Within HSE06 hybrid DFT, a W-on-Al substitution in cubic ordered Ga$_{0.25}$Al$_{0.75}$P (space group No. 215) (ordered alloy) is found to have a distance from the W atom to its nearest neighbour, P (charge +2) of 2.33 Å, a displacement of the W atom from the lattice site (charge +2) of 0.02 Å, a distance from the W atom to its nearest neighbour, P (charge 0) of 2.36 Å, a displacement of the W atom from the lattice site (charge 0) of 0.01 Å, a distance from the W atom to its nearest neighbour, P (charge -1) of 2.34 Å and a displacement of the W atom from the lattice site (charge -1) of 0.01 Å.